First-principles data

formula & space group & case & functional & result \\
\hline
(10-2) monoclinic C₄H₆Mn₂O₆ surface & No. 14 & top layer H, then O & r2SCAN+U+rVV10 & outward shift δz of outer H atoms with respect to mid-slab 0.09 Å \\
C20H32CdN4O6S2 & P-1 & (101) surface, ending in O (out of OH2S) over H, H (out of CH3), CH2 (out of CH3), H2S (out of OH2S) and N & r2SCAN+rVV10 & outward shift δz of outer O atoms with respect to mid-slab 0.00 Å \\
(001) orthorhombic InCuTi surface & No. 63 & top layer InCuTi, then InCuTi & DFT-r2SCAN & outward shift δz of outer Ti atoms with respect to mid-slab -0.11 Å; outward shift δz of outer Cu atoms with respect to mid-slab -0.11 Å; outward shift δz of outer In atoms with respect to mid-slab 0.16 Å \\
(001) Cr3S4-type Ti₂FeS₄ surface & - & top layer S, then Ti & DFT-r2SCAN & outward shift δz of outer S atoms with respect to mid-slab 0.07 Å \\
Nb2VO6 & P42/mnm & (100) surface, ending in 3 O over Nb2V & DFT-r2SCAN & outward shift δz of outer O atoms with respect to mid-slab 0.09 Å \\
(111) NaCl-type ScSb surface & - & top layer a half-occupied layer of Sc, then Sb & r2SCAN+rVV10 & outward shift δz of outer Sc atoms with respect to mid-slab -0.62 Å \\
(110) monoclinic BaAs₂O₆ surface & No. 15 & top layer O, then Ba & DFT-r2SCAN & outward shift δz of outer O atoms with respect to mid-slab 0.17 Å \\
(110) orthorhombic Ag₂GeSeS₂ surface & No. 36 & top layer GeSeS, then Ag & DFT-r2SCAN & outward shift δz of outer Ge atoms with respect to mid-slab -0.51 Å; outward shift δz of outer Se atoms with respect to mid-slab 0.26 Å; outward shift δz of outer S atoms with respect to mid-slab 0.00 Å \\
(011) monoclinic Sr₂P₂S₆ surface & No. 14 & top layer SrS, then 2 S & DFT-r2SCAN & outward shift δz of outer S atoms with respect to mid-slab 0.01 Å; outward shift δz of outer Sr atoms with respect to mid-slab -0.53 Å \\
(100) triclinic Ni₃Mo₂O₁₁Se surface & No. 2 & top layer O, then Ni, O, O and MoO & r2SCAN+U & outward shift δz of outer O atoms with respect to mid-slab 0.07 Å \\
(100) monoclinic IrSr₃Ba surface & No. 4 & top layer Sr, then Ba & r2SCAN+rVV10 & outward shift δz of outer Sr atoms with respect to mid-slab -0.19 Å \\
(101) tetragonal Y₄CON₂ surface & No. 139 & top layer a half-occupied layer of YO, then YN & DFT-r2SCAN & outward shift δz of outer O atoms with respect to mid-slab -0.13 Å; outward shift δz of outer Y atoms with respect to mid-slab -0.11 Å \\
(010) orthorhombic Al₂NiGd surface & No. 63 & top layer Gd, then 2 Al & DFT-r2SCAN & outward shift δz of outer Gd atoms with respect to mid-slab -0.18 Å \\
(310) monoclinic ScTeSe₄ surface & No. 12 & top layer a half-occupied layer of Te, then Se & r2SCAN+rVV10 & outward shift δz of outer Te atoms with respect to mid-slab 0.07 Å \\
(001) orthorhombic MnZrP surface & No. 62 & top layer Zr, then P & DFT-r2SCAN & outward shift δz of outer Zr atoms with respect to mid-slab -0.01 Å \\
(001) ramsdellite TiO₂ surface & - & top layer O, then O and Ti & DFT-r2SCAN & outward shift δz of outer O atoms with respect to mid-slab -0.08 Å \\
L12 Pt3Ag & Pm-3m & (111) surface, ending in Pt3Ag over Pt3Ag & DFT-r2SCAN & outward shift δz of outer Pt atoms with respect to mid-slab -0.06 Å; outward shift δz of outer Ag atoms with respect to mid-slab 0.22 Å \\
(0001) 6H-perovskite Ir₂FeBa₃O₉ surface & - & top layer a half-occupied layer of Fe, then 3 O & DFT-r2SCAN & outward shift δz of outer Fe atoms with respect to mid-slab -0.43 Å \\
(110) orthorhombic BiBaO₂I surface & No. 63 & top layer Ba, then I & DFT-r2SCAN & outward shift δz of outer Ba atoms with respect to mid-slab -0.28 Å \\
Mn3GeC & I4/mcm & (101) surface, ending in half a plane of C over Mn & DFT-r2SCAN & outward shift δz of outer C atoms with respect to mid-slab -0.26 Å \\
(20-1) monoclinic Rh₂CrTe₄ surface & No. 12 & top layer Te, then Rh & DFT-r2SCAN & outward shift δz of outer Te atoms with respect to mid-slab -0.02 Å \\
LiNO3·3H2O & Cmcm & (110) surface, ending in half a plane of Li over 2 O & r2SCAN+rVV10 & outward shift δz of outer Li atoms with respect to mid-slab -1.61 Å \\
L12 MnPt3 & Pm-3m & (110) surface, ending in half a plane of MnPt over 2 Pt & DFT-r2SCAN & outward shift δz of outer Mn atoms with respect to mid-slab -0.12 Å; outward shift δz of outer Pt atoms with respect to mid-slab -0.19 Å \\
Na2CuAs & Cmcm & (310) surface, ending in As over Na & DFT-r2SCAN & outward shift δz of outer As atoms with respect to mid-slab -0.07 Å \\
(101) tetragonal Ti₄Sr₃BaO₁₂ surface & No. 123 & top layer a half-occupied layer of SrO, then TiO₂, SrO, TiO₂ and BaO & DFT-r2SCAN & outward shift δz of outer O atoms with respect to mid-slab 0.02 Å; outward shift δz of outer Sr atoms with respect to mid-slab -0.29 Å \\
Gd2SiO5 & C2/c & (001) surface, ending in Gd over O & DFT-r2SCAN & outward shift δz of outer Gd atoms with respect to mid-slab -0.41 Å \\
(001) monoclinic C₄H₄BrCsN₂O₃ surface & No. 14 & top layer H, then O & r2SCAN+rVV10 & outward shift δz of outer H atoms with respect to mid-slab 0.22 Å \\
(001) monoclinic ScAs₃S₆ surface & No. 11 & top layer S (out of AsS₂), then AsS (out of AsS₂) and As & r2SCAN+rVV10 & outward shift δz of outer S atoms with respect to mid-slab 0.09 Å \\
(100) orthorhombic ZrNiBaS₃ surface & No. 63 & top layer ZrNiBaS3, then ZrNiBaS3 & DFT-r2SCAN & outward shift δz of outer Ba atoms with respect to mid-slab 0.49 Å; outward shift δz of outer Ni atoms with respect to mid-slab -0.46 Å; outward shift δz of outer Zr atoms with respect to mid-slab -0.17 Å \\
Cr3Al & Pm-3n & (100) surface, ending in half a plane of Cr over Cr2Al & DFT-r2SCAN & outward shift δz of outer Cr atoms with respect to mid-slab -0.04 Å \\
(010) monoclinic ScBiO₄ surface & No. 13 & top layer 2 O, then Sc & DFT-r2SCAN & outward shift δz of outer O atoms with respect to mid-slab -0.01 Å \\
(10-11) hexagonal Ga₂InAu₂ surface & No. 194 & top layer Ga, then InGa & DFT-r2SCAN & outward shift δz of outer Ga atoms with respect to mid-slab -0.25 Å \\